MoO2Cl2 on B/Mo(321) at an B precoverage of 16.2 atoms/nm², 1.11 nm² cell by r2SCAN+rVV10//rev-vdW-DF2 (remark: the same calculation in rev-vdW-DF2 missed its lab check on clean surfaces; it may split as it lands; an adsorbed state may be short-lived; the search may have missed a lower arrangement of the layer) => E_ads − E_ads(clean surface), positive if weaker 3.21 eV
non-crystalline In-Zn oxide of metal composition In:Zn = 1:5, O atom (bonded to 1 In and 3 Zn at 1.91 to 2.22 Å) (the higher in coupling of 2 such), defect-free, quenched sample 4 by LAK on r2SCAN geometries (remark: such values missed their lab check; a learned potential made the glass) => ¹⁷O quadrupole coupling constant (C_Q) 3.44 MHz
GaN in the flat-layer P6_3/mmc-type hexagonal structure (planarity imposed), with Zn on 16.7% and Hf on 16.7% of cation sites, clamped to the wurtzite phase's (0001) plane at 0% biaxial strain, one quasi-random Ga32Zn8Hf8N48 cell by GGA-PBEsol (remark: not checked against measurements) => energy referenced to the wurtzite film 353.0 meV per formula unit
gas-phase dissociation SbMe2(NEtMe) → SbMe(NEtMe) + CH3 by ωB97M-V//ωB97X-D3(BJ) (remark: not checked against measurements) => BDE at 0 K 2.45 eV
non-crystalline Ga-Zn oxide of metal composition Ga:Zn = 5:1, O atom (bonded to 2 Ga and 1 Zn; 3.17 Å from the defect) at interstitial H (charge -1; as H on metal; nearest metals Ga at 1.6 Å, Zn at 2.2 Å, Zn at 2.8 Å, Ga at 2.9 Å and Ga at 3.0 Å) by LAK on r2SCAN geometries (remark: such values missed their lab check; a learned potential made the glass; usually not the lowest form at this charge) => ¹⁷O quadrupole coupling constant (C_Q) 4.45 MHz
gaseous Mg(tBu)2, name: bis(tert-butyl)magnesium by G0W0@ωB97X-D3(BJ)//ωB97X-D3(BJ) (remark: not checked against measurements) => ionisation energy of occupied level 8, counted from the highest, degenerate levels grouped 17.5 eV, ionisation energy of occupied level 9, counted from the highest, degenerate levels grouped 21.9 eV, ionisation energy of occupied level 10, counted from the highest, degenerate levels grouped 24.6 eV
HfS2 monolayer on a polar CuInP2Se6 monolayer, √3×√3 on 1×1 cells, rotated by 30°, the polar layer strained to fit, the polar layer's dipole towards HfS2, which lies on its side with the Cu by rev-vdW-DF2 with spin-orbit coupling (remark: not checked against measurements; rough, as the gap is nearly or fully closed) => VBM relative to the vacuum level above, at Γ of the folded supercell Brillouin zone -5.413 eV, layer-projected weight of the valence band maximum (VBM) on layer 1 from the bottom 100 %, layer-projected weight of the valence band maximum (VBM) on layer 2 from the bottom 0.00 %, CBM vs. the upper vacuum level, at the folded-zone M point of the supercell -5.350 eV, layer-projected weight of the conduction band minimum (CBM) on layer 1 from the bottom 2 %, layer-projected weight of the conduction band minimum (CBM) on layer 2 from the bottom 98 %
non-crystalline In-Ga oxide of metal composition In:Ga = 1:2, In atom (neighbours O at 2.13, 2.13, 2.13, 2.17, 2.34 and 2.51 Å; nearest metal Ga at 3.17 Å; 4.41 Å from the defect) at an O vacancy holding one H (charge 0; as H on metal; the missing O was bonded to 3 Ga; nearest metals Ga at 1.6 Å, Ga at 1.9 Å, Ga at 2.3 Å, In at 3.3 Å and In at 3.7 Å) by LAK on r2SCAN geometries (remark: a learned potential made the glass; it may ionize in a larger cell; this form is never the stable one in HSE06) => integrated s spin density within the atom's PAW sphere 0.007 electrons, on-site p spin magnetisation within the PAW radius 0.001 electrons, d component of the site-projected spin magnetisation (PAW sphere) 0.000 electrons
HCOOH(ads) → HCOO(ads) + H(ads) on MeCp-covered Rh(211) (1.7 MeCp/nm²), 1.78 nm² cell by RPBE//rev-vdW-DF2 (remark: not checked against measurements; the layer has a lower arrangement that the search missed) => energy of reaction with all species adsorbed separately -1.06 eV
wurtzite GaN, vacancy–Mn complex (V_Ga–Mn_Ga), charge -2, spin 3/2, about Cs symmetry, nucleus: Mn with 4 N at 1.72 to 1.99 Å, part of the defect and with the most spin by DD-PBE0 on HSE06 geometries (remark: transition-metal guests' couplings missed their lab check; may be spin-contaminated; the orbital term is left out, and may be large) => isotropic hyperfine constant a of ⁵⁵Mn -99.4 MHz, ⁵⁵Mn anisotropic hyperfine coupling b (A∥ = a + 2b) -53.5 MHz
amorphous indium gallium zinc oxide with an atomic ratio of In:Ga:Zn = 2:3:1, O atom (bonded to 2 Ga and 2 Zn; 3.75 Å from the defect) at interstitial H (charge +1; as a hydroxyl; nearest metals Zn at 2.3 Å, Ga at 2.6 Å, In at 2.6 Å, In at 2.7 Å and Ga at 2.9 Å) by LAK on r2SCAN geometries (remark: such values missed their lab check; a learned potential made the glass) => ¹⁷O quadrupole coupling constant (C_Q) -2.65 MHz
rearranged amorphous Si3N4 with F and NH, one impact of a neutral 15 eV Ar atom, incident along the normal, aimed at a point 0.1 Å from the highest Si atom, on a line that passes 0.69 Å from F 0.6 Å above the top and 0.10 Å from Si 0.8 Å below the top, slab at 0 K, depths below the host's highest atom, negative above it by r2SCAN molecular dynamics (remark: one trajectory, not a mean; a learned potential made the glass) => PE gain (t = 58.3 fs) 8.28 eV, PE gain (t = 88.3 fs) 9.89 eV, PE gain (t = 110.8 fs) 8.77 eV, PE gain (t = 131.8 fs) 7.54 eV, PE gain (t = 173.8 fs) 7.16 eV, PE gain (t = 194.8 fs) 6.04 eV
homogeneous gas-phase silylation step NiCl2 + Si2Cl6 → Ni(SiCl3)Cl + SiCl4 by r2SCAN-D4//ωB97X-D3(BJ) (remark: not checked against measurements; spin-contaminated) => enthalpy of the singlet transition state relative to the separated reactants at 298 K 58.4 kJ mol⁻¹
gas-phase dissociation GaH2(hmds)⁺ → GaH2 + hmds⁺ (rearranged), hmds: bis(trimethylsilyl)amido by ωB97M-V//ωB97X-D3(BJ) (remark: not checked against measurements) => D(0 K) 1.68 eV
amorphous indium gallium zinc oxide with an atomic ratio of In:Ga:Zn = 1:1:2, O atom (bonded to 4 Zn; 3.62 Å from the defect) at an O vacancy (charge 0; the missing O was bonded to 1 In, 1 Ga and 2 Zn; nearest metals Ga at 1.6 Å, In at 1.6 Å, Zn at 2.7 Å, Zn at 2.9 Å and Ga at 3.1 Å) by r²SCAN (remark: such values missed their lab check; a learned potential made the glass) => ¹⁷O quadrupole coupling constant (C_Q) 3.19 MHz, quadrupolar asymmetry 0.70
reaction Ru(cod)(CO)3* → Ru(cyclo[CCH2CH2CHCHCH2CH2CH])(CO)3* + H* on Ru(0001) precovered with 7.5 NH per nm², 1.59 nm² cell, cod: 1,5-cyclooctadiene by rev-vdW-DF2 (remark: this method missed its lab check on clean surfaces' barriers; the layer has a lower arrangement that the search missed; the barrier may be too high, as the path starts above the reactants' lowest state; the saddle has no imaginary mode on a rigid slab) => transition-state energy referenced to the vapour-phase reactant -2.14 eV, change in transition-state energy from the clean surface, with both energies relative to the gas 1.61 eV